Formula	Case	Theory	Remark	Result
a-SiO2 with 4.1 surface OH sites per nm²	etch step (*O)3SiF + HF(g) + iPrOH(g) → (*O)2SiF2 + *OH + CH3(CH(CH3)(OH))(g) (HF breaking the Si-O back bond, with iPrOH as the proton's relay), at the Si that starts bonded to F at 1.58, O at 1.60, O at 1.61 and O at 1.63 Å, whose 1.61 Å bond breaks, 1.45 nm² cell	transition-state theory on HSE06-D3(BJ)//r2SCAN+rVV10 with a CCSD(T) cluster correction	r2SCAN+rVV10 missed its lab check on barriers; a higher saddle may lie on the way; one patch of a glass that a learned potential made; one site of one small amorphous model; the reference surface relaxed to a lower form; the surface is metastable, as it has a lower form	decadic logarithm of the barrier-crossing rate constant in s⁻¹ from the adsorbed state at 25 °C -8.8; decadic logarithm of the barrier-crossing rate constant in s⁻¹ from the adsorbed state at 250 °C 0.2; decadic logarithm of the barrier-crossing rate constant in s⁻¹ from the adsorbed state at 600 °C 4.9
hydrogen-passivated Ge(100)-2×1 surface with one hydrogen atom on each dimer atom	etch step (*Ge)2GeF2 + HF(g) + HF(g) → (*Ge)GeF3 + *GeH + HF(g) (HF breaking the Ge-Ge back bond, with a second HF as the proton's relay; once the site has reacted with 1 HF), 1.28 nm² cell	transition-state theory on rev-vdW-DF2//r2SCAN+rVV10	r2SCAN+rVV10 missed its lab check on barriers; a lower path may exist	decadic logarithm of the barrier-crossing rate constant in s⁻¹ from the adsorbed state at 25 °C -18.9; decadic logarithm of the barrier-crossing rate constant in s⁻¹ from the adsorbed state at 250 °C -5.3; decadic logarithm of the barrier-crossing rate constant in s⁻¹ from the adsorbed state at 600 °C 2.0
a-Si3N4 surface at coverages of 4.3 nm⁻² for NH2 and 4.3 nm⁻² for NH	etch step (*N)SiF3 + HCl(g) → *NH + SiClF3(g) (HCl breaking the last Si-N back bond; once the site has reacted with 2 HF), at the Si that starts bonded to F at 1.58, F at 1.58, F at 1.58 and N at 1.67 Å, whose 1.67 Å bond breaks, 1.16 nm² cell	transition-state theory on rev-vdW-DF2//r2SCAN+rVV10	r2SCAN+rVV10 missed its lab check on barriers; a higher saddle may lie on the way; a proton is already shared or passed in the adsorbed state; its edge-sharing tetrahedra may be unusually reactive; one patch of a glass that a learned potential made; one site of one small amorphous model; the surface is metastable, as it has a lower form	decadic logarithm of the barrier-crossing rate constant in s⁻¹ from the adsorbed state at 25 °C -10.6; decadic logarithm of the barrier-crossing rate constant in s⁻¹ from the adsorbed state at 250 °C -0.7; decadic logarithm of the barrier-crossing rate constant in s⁻¹ from the adsorbed state at 600 °C 4.5
one-OH-one-H-per-dimer Si(100)-(2×1) with all OH on the same side of the row	etch step (*Si)2(*SiH)Si(OH) + HF(g) + HF(g) → (*Si)2SiF(OH) + *SiH2 + HF(g) (HF breaking the Si-Si dimer bond, with a second HF as the proton's relay), 1.18 nm² cell	transition-state theory on ωB97M-V//r2SCAN+rVV10	r2SCAN+rVV10 missed its lab check on barriers; a higher saddle may lie on the way; the surface is metastable, as it has a lower form	common logarithm of the elementary-step rate constant in s⁻¹ at 25 °C, referenced to the adsorbed state -20.1; common logarithm of the elementary-step rate constant in s⁻¹ at 250 °C, referenced to the adsorbed state -5.6; common logarithm of the elementary-step rate constant in s⁻¹ at 600 °C, referenced to the adsorbed state 2.2